| Crystal | Symmetry | Case | Functional | Remark | Surface energy per unit area [J/m2] |
|---|---|---|---|---|---|
| orthorhombic YAlSi | Cmcm | (110) surface, 14.9-Å-thick slab | LDA | doubtful: it includes the strain energy of another functional's geometry | 1.7 |
| Rb2SnO2 | P212121 | (100) surface, 11.8 Å film | PET-OMat-S (machine-learned potential) | - | 0.1 |